Calculations on La3MoAs5 [Pnma] with r2SCAN+rVV10 yield a density of 6.31 g/cc, an energy above the convex hull of competing phases of 178 meV atom⁻¹ and a cohesive energy (E_coh) of 4.92 eV per atom. With r2SCAN, we obtain for Ti4Fe7CuSn2Ge2 [Cmm2] a density of 7.90 g/cc, a cohesive energy (E_coh) of 4.52 eV per atom and a total DOS at the Fermi energy of 0.45 per eV per atom. Calculations on Sc2Te3 [R-3m] with r2SCAN+rVV10 yield a density of 5.24 g/cc and a cohesive energy (E_coh) of 4.57 eV per atom. In the lab, Sc2Te3 (phase not stated) shows a density of 5.29 g/cm³ and a cohesive energy of 4.38 eV per atom (heats of formation). With SCAN, we obtain for Be3SiB2 [Pn-3m] a density of 2.51 g/cc and a total DOS at the Fermi energy of 0.05 per eV per atom. With r2SCAN+U+rVV10, we obtain for Cu2MoO4 [R-3] a density of 4.99 g/cc and an energy above the convex hull of competing phases of 69 meV atom⁻¹. With r2SCAN, we obtain for Sr5P2O2 [Pmn2_1] a density of 3.73 g/cc, an energy above the convex hull of competing phases of 175 meV atom⁻¹ and a cohesive energy (E_coh) of 4.25 eV per atom. Calculations on WFe2CoP2 [Pmn21] with revTPSS yield a density of 10.28 g/cc and a total DOS at the Fermi energy of 0.73 per eV per atom. With r2SCAN+U, we obtain for Ba8Mn3Os4WO24 [R-3m] a density of 7.73 g/cc and an energy above the convex hull of competing phases of -1 meV atom⁻¹. With r2SCAN, we obtain for HSi2O3F3 [P3] a density of 2.57 g/cc, an energy above the convex hull of competing phases of 74 meV atom⁻¹ and a cohesive energy (E_coh) of 5.32 eV per atom. With r2SCAN+rVV10, we obtain for YInSe2 [R-3m] a density of 5.36 g/cc, an energy above the convex hull of competing phases of 33 meV atom⁻¹ and a cohesive energy (E_coh) of 4.60 eV per atom. Calculations on TaNi4CuZn2Al2 [R-3m] with r2SCAN yield a density of 8.84 g/cc, an energy above the convex hull of competing phases of 29 meV atom⁻¹, a cohesive energy (E_coh) of 4.44 eV per atom and a total DOS at the Fermi energy of 0.44 per eV per atom. Calculations on Cu2HfF8 [I422] with r2SCAN+U yield a density of 5.44 g/cc and an energy above the convex hull of competing phases of 39 meV atom⁻¹.